Simulation summary

* monoclinic Ga2O3, C(O)-Li(i), charge 0, spin 1/2, on the O site with 4 Ga at a mean 2.01 Å, about C1 symmetry, nucleus: Li with 3 O at 1.78 to 1.89 Å, 1 C at 2.17 Å and 2 Ga at 2.27 to 2.33 Å, part of the defect, 2.17 Å from the atom with the most spin: PBEsol on HSE06 geometries (remark: this charge is never the stable one) ⁷Li isotropic hyperfine coupling constant -1.11 MHz, dipolar HFCC A_dip of ⁷Li (A∥ = A_iso + 2A_dip) 1.63 MHz, nuclear quadrupole coupling constant of lithium-7 -0.25 MHz, site spin magnetisation (Voronoi-cell integration) 0.003 electrons